Simulation summary

G0W0 with the Bethe-Salpeter equation (from r²SCAN) gives monoclinic BPS$_{4}$ (P2$_{1}$) an energy of the lowest direct exciton by G0W0 and the Bethe-Salpeter equation of 3.80 eV and a calculated binding energy of the exciton that the optical gap counts of 0.39 eV. r2SCAN predicts that monoclinic NaHf$_{4}$Nb$_{6}$Sn$_{4}$C$_{8}$ (P2/m) has a calculated band gap of 0.0 eV. HSE06+D3 gives orthorhombic CsMg$_{2}$BiTe (Pnma) a formation energy of -0.8 eV/atom. r²SCAN+rVV10 gives CaYO2 (P4/mmm) a magnetic moment of 0.0 μB/atom. r²SCAN+rVV10 predicts that 1T-VSe2 (P-3m1) has a volume of 21 Å³/atom. r2SCAN gives the (0001) surface of PdPtCu (P3m1) a surface energy of 1.3 J/m2. PET-MAD predicts that a (21-30)-oriented wurtzite InP surface (P6$_{3}$mc) has an adsorption energy of whole CH4 by a learned potential, which relaxed the structures of -0.16 eV. r2SCAN gives LiRh3O6 (Pnnm) a shear modulus of 107 GPa and a Young's modulus of 277 GPa. r²SCAN+U gives monoclinic Ca$_{2}$FeAlO$_{6}$ (P2$_{1}$/c) a formation energy of -2.6 eV/atom. r²SCAN, by a search for non-collinear orders predicts that tetragonal MnAuHg (I4mm) has a net moment with spins free to turn of 4.48 μB per formula unit. RPBE predicts that a (001)-oriented monoclinic SnSbTe$_{3}$ surface (P2$_{1}$/m) has an adsorption energy of CO by RPBE of -0.01 eV, an adsorption energy of COOH by RPBE of 0.68 eV and an adsorption energy of CO less that of COOH by RPBE of -0.68 eV. the study of adsorption in HSE06+D4 (starting from r²SCAN's structures) gives a (0001)-oriented rhombohedral Pd$_{4}$Sn surface (R-3m) an adsorption energy of H by HSE06+D4 of -0.74 eV, an adsorption energy of S by HSE06+D4 of -0.75 eV and an adsorption energy of H less that of S by HSE06+D4 of 0.01 eV. r2SCAN predicts that the (110) surface of Ru2Nb3O10 (Pna21) has a surface energy of 1.5 J/m2. r²SCAN+D4 predicts that rhombohedral TiMo$_{6}$S$_{14}$Cl$_{12}$ (R-3m) has a magnetic moment of 0.0 μB/atom. r2SCAN gives trigonal Ba$_{2}$C$_{6}$O (P-3m1) a volume of 14 Å³/atom. r²SCAN+rVV10 gives cubic Pt$_{9}$As$_{8}$ (Fm-3m) a formation energy of -0.3 eV/atom. HSE06 predicts that triclinic Al$_{2}$H$_{4}$BC$_{2}$P$_{2}$O$_{8}$(PO$_{4}$) (P-1) has a formation energy of -2.0 eV/atom. r²SCAN+rVV10 predicts that a (011)-oriented orthorhombic Sc$_{5}$Se$_{6}$S$_{2}$ surface (Immm) has a surface energy of 0.4 J/m2. r2SCAN gives LiAc2NbO6 (P21/c) a shear modulus of 58 GPa and a Young's modulus of 143 GPa. derived from HSE06, and from the study of doping limits (r²SCAN+rVV10, against HSE06's band edges) gives orthorhombic CaYGaSe$_{4}$ (Pnma) a span between the two doping limits of 0.95 eV. HSE06 gives monoclinic LaYO$_{3}$ (Cm) a calculated least direct gap of 5.33 eV, a calculated band gap with spin-orbit coupling of 5.08 eV, a density of 6.00 g/cm³ and an energy above competing phases of 52 meV/atom. r²SCAN+rVV10 gives a (0001)-oriented rhombohedral Bi$_{2}$SeCl surface (R-3m) a surface energy of 0.1 J/m2. HSE06+D3 gives MgCuBi (F-43m) a calculated band gap of 0.0 eV. r²SCAN+rVV10 gives the (110) surface of ZnPo (F-43m) an ionization potential of 4.9 eV. r2SCAN gives tetragonal FeCu$_{2}$Al$_{2}$ (I4/mmm) a formation energy of -0.2 eV/atom. r2SCAN gives cubic ZrV$_{26}$ (Im-3m) a bulk modulus of 144 GPa. r2SCAN predicts that the (112) surface of CuZnPS4 (I-4) has a surface energy of 0.4 J/m2. r²SCAN0 gives BiMg15ScSi7O32 (Cm) a volume of 10 Å³/atom. r²SCAN+rVV10 predicts that spinel Lu$_{2}$CdSe$_{4}$ has a calculated least direct gap of 1.05 eV. HSE06 gives tetragonal BaO (I4$_{1}$md) a calculated band gap of 3.8 eV. As measured, BaO (rocksalt, Fm-3m) has a band gap of 4.0 eV. r²SCAN+rVV10 predicts that tetragonal LaYN$_{2}$ (P4/nmm) has a volume of 17 Å³/atom. PBEsol gives monoclinic SrYZr$_{8}$C$_{3}$N$_{7}$ (P2/m) a density of 6.78 g/cm³, an energy above competing phases of 25 meV/atom and a states at Fermi level of 0.22 per eV per atom.